{"compound": "2H-WTe2", "space_group": "P6_3/mmc", "method": "r2SCAN+rVV10", "calculated smallest direct bandgap minus fundamental bandgap of an isolated layer [eV]": 0.00, "isolated-layer ionization energy IE (work function if metallic) [eV]": 4.88, "vacuum-level shift from one side of a freestanding layer to the other [eV]": 0.00, "calculated bulk-to-monolayer band-gap widening [eV]": 0.21, "areal magnetization of an isolated monolayer [μB per nm²]": 0}
{"compound": "RhTeCl", "space_group": "P-3m1", "method": "r2SCAN+rVV10", "calculated smallest direct bandgap minus fundamental bandgap of an isolated layer [eV]": 0.14, "isolated-layer ionization energy IE (work function if metallic) [eV]": 6.36, "vacuum-level shift from one side of a freestanding layer to the other [eV]": 1.32, "calculated bulk-to-monolayer band-gap widening [eV]": 0.90, "areal magnetization of an isolated monolayer [μB per nm²]": 0}
{"compound": "RbKO", "space_group": "R-3m", "method": "rev-vdW-DF2", "calculated smallest direct bandgap minus fundamental bandgap of an isolated layer [eV]": 0.25, "isolated-layer ionization energy IE (work function if metallic) [eV]": 1.90, "vacuum-level shift from one side of a freestanding layer to the other [eV]": 0.00, "calculated bulk-to-monolayer band-gap widening [eV]": -0.42, "areal magnetization of an isolated monolayer [μB per nm²]": 0}
{"compound": "HgCdOCl2", "space_group": "P3m1", "method": "rev-vdW-DF2", "calculated smallest direct bandgap minus fundamental bandgap of an isolated layer [eV]": 0.00, "isolated-layer ionization energy IE (work function if metallic) [eV]": 7.63, "vacuum-level shift from one side of a freestanding layer to the other [eV]": 0.34, "calculated bulk-to-monolayer band-gap widening [eV]": 0.31, "areal magnetization of an isolated monolayer [μB per nm²]": 0}
{"compound": "YOBr", "space_group": "P4/nmm", "method": "optB86b-vdW", "calculated smallest direct bandgap minus fundamental bandgap of an isolated layer [eV]": 0.00, "isolated-layer ionization energy IE (work function if metallic) [eV]": 7.32, "vacuum-level shift from one side of a freestanding layer to the other [eV]": 0.00, "calculated bulk-to-monolayer band-gap widening [eV]": 0.28, "areal magnetization of an isolated monolayer [μB per nm²]": 0}